Computed values

10H-silicon carbide (P3m1), -3.6% strain along [0001], no Poisson relaxation by GFN1-xTB (tight binding) => strain energy 21.76 meV/atom, σ (uniaxial, tension positive) -17.55 GPa
rutile titania, +1.2% (001) biaxial strain by r²SCAN => strain energy 2.974 meV/atom, half-trace of the in-plane stress tensor (compression negative) 4.394 GPa
Ga₅BAs₆ (P3m1), (101̄0)-plane biaxial strain: +3%, cell clamped out of plane by SevenNet-l3i5 (machine-learned potential) => strain energy 17.52 meV/atom, half-trace of the in-plane stress tensor (compression negative) 3.940 GPa
copper iron tin sulfide (Fmm2), +3% (100) biaxial strain by PET-OMat-S (machine-learned potential) => strain energy 12.94 meV/atom, half-trace of the in-plane stress tensor (compression negative) 3.344 GPa
In₃SbP₂ (I4̄m2), -1% (110) biaxial strain by GGA-PBE => strain energy 1.177 meV/atom, half-trace of the in-plane stress tensor (compression negative) -0.681 GPa
TiZrS₂Se₂, atomically thin sheet, uniaxial ΔL/L0 = +0.5% along the in-plane direction orthogonal to a shortest lattice vector by GGA-PBE => strain energy 0.203 meV/atom, σ2D (uniaxial, tensile positive) 0.352 N/m
Al₄In₃P₅As₂ (Cm), sheared by +3.6% between the [001] and [010] axes by PET-MAD-S 1.6+D3(BJ) (machine-learned potential) => strain energy 4.501 meV/atom, shearing stress 1.728 GPa
Ga₂Ca₃O₅Cl₂ (I4/mmm), -2% uniaxial strain parallel to [110] by PBE+D3(BJ) => strain energy 3.813 meV/atom, σ (uniaxial, tension positive) -4.229 GPa
strontium hafnium zirconium oxide (Sr₂HfZrO₆) (P4/mbm), -1.2% (001) biaxial strain by GGA-PBE => strain energy 3.922 meV/atom, half-trace of the in-plane stress tensor (compression negative) -3.541 GPa
Hg6Si2O7, sheet, +2.4% uniaxial strain along a shortest lattice vector by PET-MAD-S 1.6 (machine-learned potential) => strain energy 1.325 meV/atom, σ2D (uniaxial, tensile positive) 0.488 N/m
ScAlO3 (R32), +2% biaxial strain in the (0001) plane, other dimensions held by GGA-PBE => strain energy 12.03 meV/atom, half-trace of the in-plane stress tensor (compression negative) 9.322 GPa
hafnium titanium oxide (HfTi₃O₈) (P2), +2% strain along [001], no Poisson relaxation by GFN1-xTB (tight binding) => strain energy 3.011 meV/atom, σ (uniaxial, tension positive) 4.837 GPa
silicon dioxide (P6₂22), (112̄0)-plane biaxial strain: +2%, cell clamped out of plane by non-SCC DFTB (tight binding) => strain energy 10.81 meV/atom, half-trace of the in-plane stress tensor (compression negative) 6.431 GPa
HfZrTe2Se2, sheet, +0.8% biaxial strain in its plane by WC => strain energy 1.294 meV/atom, average in-plane stress (tensile positive) 0.595 N/m
AsF5 (I4/m), +1.6% biaxial strain in the (001) plane, other dimensions held by LDA => strain energy 0.544 meV/atom, half-trace of the in-plane stress tensor (compression negative) 0.428 GPa
GeSi₂O₆ (C222), +1% uniaxial strain parallel to [010] by GGA-PBE => strain energy 0.369 meV/atom, σ (uniaxial, tension positive) 0.806 GPa
Sn₂GeSeTe₂ (P3m1), sheared by +4.5% between the [11̄00] and [0001] axes by GGA-PBE => strain energy 4.279 meV/atom, shearing stress 1.028 GPa
platinum vanadium silicide (PtVSi) (P6₃/mmc), (0001)-plane biaxial strain: +1.5%, cell clamped out of plane by CHGNet 0.3.0 (machine-learned potential) => strain energy 7.809 meV/atom, half-trace of the in-plane stress tensor (compression negative) 5.923 GPa
CdCl2 (R-3m), +1.5% shear strain between [1-100] and [0001] by MACE-MPA-0+D3(BJ) (machine-learned potential) => strain energy 0.076 meV/atom, shearing stress 0.064 GPa
hafnium zirconium titanium oxide (HfZr₂TiO₈) (Pm), -1.2% (001) biaxial strain by PET-MAD-S 1.6 (machine-learned potential) => strain energy 2.594 meV/atom, half-trace of the in-plane stress tensor (compression negative) -3.070 GPa
intermetallic CoPt₂Cu₂ (R3m), +3% uniaxial strain parallel to [112̄0] by EAM (force field) => strain energy 4.212 meV/atom, σ (uniaxial, tension positive) 3.442 GPa
MgAl (P2/m), -0.5% uniaxial strain along [001] by MEAM (force field) => strain energy 0.106 meV/atom, σ (uniaxial, tension positive) -0.344 GPa
Si₆GeSn₅ (Cm), sheared by +6.75% between the [010] and [001] axes by PBE+D3(BJ) => strain energy 8.040 meV/atom, shearing stress 1.385 GPa
HfTaS2Te2, sheet, +0.5% biaxial strain in its plane by PET-OMat-S (machine-learned potential) => strain energy 0.420 meV/atom, average in-plane stress (tensile positive) 0.348 N/m
LiSbSe₂, atomically thin sheet, biaxial in-plane strain ε = +2% by GGA-PBEsol => strain energy 7.171 meV/atom, average in-plane stress (tensile positive) 2.821 N/m
Pb₂SnSi₃Ge₆ (P31m), -0.8% (0001) biaxial strain by r²SCAN => strain energy 1.551 meV/atom, half-trace of the in-plane stress tensor (compression negative) -1.215 GPa
cobalt zinc oxide (CoZn₅O₆) (P3m1), +2% (0001) biaxial strain by rigid-ion Morse (force field) => strain energy 4.659 meV/atom, half-trace of the in-plane stress tensor (compression negative) 2.993 GPa
Nb₃TiCN₃ (P4/mmm), +2% (001) biaxial strain by PET-OMat-S (machine-learned potential) => strain energy 15.58 meV/atom, half-trace of the in-plane stress tensor (compression negative) 10.88 GPa
aluminum indium gallium arsenide (AlIn₂Ga₃As₆) (P31m), sheared by +1.5% between the [112̄0] and [0001] axes by GGA-PBEsol => strain energy 0.474 meV/atom, shearing stress 0.415 GPa
hafnium zirconium niobium nitride (HfZrNbN₃) (I4mm), +0.8% (001) biaxial strain by PET-MAD-S 1.6 (machine-learned potential) => strain energy 2.664 meV/atom, half-trace of the in-plane stress tensor (compression negative) 4.439 GPa
β-Fe₂PO₅, +1% (001) biaxial strain by MACE-MPA-0 (machine-learned potential) => strain energy 1.621 meV/atom, half-trace of the in-plane stress tensor (compression negative) 2.192 GPa
Cd3Zn5S8 (P3m1), +3% uniaxial strain along [1-100], other dimensions held by SevenNet-l3i5 (machine-learned potential) => strain energy 5.361 meV/atom, σ (uniaxial, tension positive) 2.509 GPa